First-principles data

crystal  case  method  remark  result
α-cristobalite SiO2(101) with 4.9 single silanols per nm²  band of the Si-O stretch of OH bonded to Si (2 modes per cell) at the reacting site after the step O-HfI3* + NH3 → O-HfI2(NH2)* + HI (earlier: HfI4 binds at O-H and loses I as HI), 1.6 nm² cell  GGA-PBEsol  not checked against measurements; another conformer than in r2SCAN+rVV10; the product may have lower forms  integrated IR absorption intensity per cell, polarised along the surface normal 28 km/mol
(0001)-oriented β-Si3N4 with 6.0 NH2 and 6.0 NH surface species per nm²  band of the bend of CH bonded to two C (the 7th highest in wavenumber of 9 such; one mode per cell) at the reacting site after the step N-H* + SiPh(OMe)3 → N-SiPh(OMe)2* + MeOH, 1.5 nm² cell  r²SCAN+rVV10  not checked against measurements; the product may have lower forms  integrated IR absorption intensity per cell, polarised along the surface normal 0.4 km/mol
amine-functionalized monoclinic HfO2(001) (3.8 bridging NH2 per nm², 3.8 bridging OH per nm²)  band of the bend of OH bonded to three Hf (the higher in wavenumber of 2 such; one mode per cell) at the reacting site after the step N-H* + HfCl4 → N-HfCl3* + HCl, 1.1 nm² cell  rev-vdW-DF2  not checked against measurements; the product may have lower forms  integrated IR absorption intensity per cell, polarised along the surface normal 0.7 km/mol
InGaZnO4 (amorphous, surface OH: 6.9 nm⁻²)  band of the Ga-O stretch of OH bonded to Ga (the higher in wavenumber of 2 such; one mode per cell) at the reacting site before the step O-HfCl3* + H2O → O-HfCl2(OH)* + HCl (earlier: HfCl4 binds at O-H and loses Cl as HCl), 1.2 nm² cell  GGA-PBEsol  not checked against measurements; one small patch, and a learned potential made the glass; other bonds also changed, which the equation doesn't show; rough, from few k-points  IR intensity per cell summed over both in-plane directions 36 km/mol
(110)-oriented silicon with hydrogen surface termination outside the reaction site  band of the antisymmetric Ge-H stretch of GeH3 bonded to Ge (2 modes per cell) at the reacting site after the step Ge2H6(g) → Ge2H5* + H* (at two bonded surface atoms (bare Si and bare Si)), 1.3 nm² cell  rev-vdW-DF2  not checked against measurements; the product may have lower forms  integrated IR absorption intensity per cell, polarised along the surface normal 55 km/mol